trigonal ordered ZnSe0.5Te0.5 (P3m1, #156)
functional: DFT (PBE)
lattice constant a: 4.210 Å
lattice constant c: 6.913 Å
density: 5.280 g/cm³
mean distance to the nearest neighbour: 2.535 Å
mean distance from Se to its 4 nearest neighbours: 2.531 Å